transition-state theory on HSE06-D3(BJ)//r2SCAN+rVV10 (no better than guessing on published processes) predicts that the initial uptake of tetrakis(dimethylamido)hafnium after the inhibitor butanethiol (100 Pa; a layer with a one-molecule gap in each cell wherever it stays) on Si0.5Ge0.5(100)-(2×1), with one H on each dimer atom versus amorphous HfO2 with 6.7 OH per nm² (partial pressure of the precursor: 10 Pa) (remark: r2SCAN+rVV10 missed its lab check on sticking probabilities; first steps on ideal surfaces, not a film's selectivity; one patch of a glass that a learned potential made; this approach missed its lab check on selectivity; uptake on H-terminated SiGe may be too low; uptake on HfO2 is rough) has a log10 of the uptake rate on H-terminated SiGe over that on HfO2 (150 °C) of -1.6 and a log10 of the uptake rate on H-terminated SiGe over that on HfO2 (250 °C) of -2.3.